Formula & Space group & Case & Functional & Remark & Result \\
\hline
Cd4HgSeTe4 & P1 & - & PBEsol & - & enthalpy of mixing ΔH$_{mix}$ from the I-4 end members Cd$_{5}$SeTe$_{4}$ and Hg$_{5}$SeTe$_{4}$ 3.694 meV/atom \\
Nb-Pd compound Nb$_{5}$Pd$_{2}$ & I4/mmm & (100) surface, 4.9 Å thick & PBEsol & - & near-Fermi-level density of states (DOS, window half-width ≈ 0.2 eV) 0.835 states/eV per atom \\
Ag-Cu compound Ag$_{5}$Cu$_{3}$ & C2/m & - & PBEsol & doubtful & near-Fermi-level density of states (DOS, window half-width ≈ 0.4 eV) 0.267 states/eV per atom \\
hafnium tantalum carbide HfTa$_{3}$C$_{2}$ & P6$_{3}$/mmc & neutral point defect $\mathrm{V_{Hf}}$, supercell of 48 atoms & HSE06 & - & near-Fermi-level density of states (DOS, window half-width ≈ 0.4 eV) 0.401 states/eV per atom \\
Mo-Rh-Sn compound MoRh$_{6}$Sn & P4/mmm & - & r2SCAN & - & unit-cell parameter a 3.869 Å; lattice constant c 7.778 Å \\
Sr-Ca-Rh compound SrCa$_{3}$Rh & P-1 & neutral point defect $\mathrm{V_{Rh}}$, 30-atom supercell, elemental reference states & r2SCAN & - & formation enthalpy 1.41 eV \\
SnGe$_{2}$N$_{4}$ & I-42d & neutral point defect $\mathrm{Sn_{Ge}}$, supercell of 28 atoms & HSE06 & - & average outward movement of the atoms coordinating the defect site 0.165 Å; largest atomic shift in the host crystal 0.203 Å \\
LuOBiS$_{2}$ & P4/nmm & - & rev-vdW-DF2 & - & cell volume per atom 21.0 Å3/atom \\
palladium selenide Pd$_{3}$Se$_{2}$ & Cmcm & (100) surface, 5.4 Å thick & HSE06 & doubtful & near-Fermi-level density of states (DOS, window half-width ≈ 0.2 eV) 0.284 states/eV per atom \\
Nb-W compound Nb$_{2}$W & I4/mmm & (001) surface, 19.4 Å thick & PBEsol & - & WF 3.93 eV \\
iron nickel boride Fe$_{3}$NiB$_{4}$ & Imm2 & - & LDA & - & magnetization M 0.41 μB per atom \\
ytterbium aluminum germanide YbAl$_{2}$Ge$_{2}$ & P-3m1 & (0001) surface, 13.5 Å thick & MGGAC & 4f levels left out & E$_{vac}$ − E$_{VBM}$ 4.70 eV \\
Hf4ZnInC2 & P-6m2 & neutral Hf-on-Zn antisite, 32-atom cell & BEEF-vdW & - & near-Fermi-level density of states (DOS, window half-width ≈ 0.4 eV) 0.394 states/eV per atom \\
lanthanum silver oxide LaAgO & P4/nmm & (100) surface, 6.0 Å thick & LDA & doubtful: it includes the strain energy of another functional's geometry & E$_{surf}$ 0.86 J m-2 \\
SrRh2Ga2 & P4/nmm & - & optB88-vdW & doubtful: it includes the strain energy of another functional's geometry & enthalpy of formation -0.64 eV per atom \\
barium gold indium germanide BaAuIn$_{2}$Ge & I4mm & (100) surface, 7.0 Å thick & PBEsol & - & WF 3.70 eV \\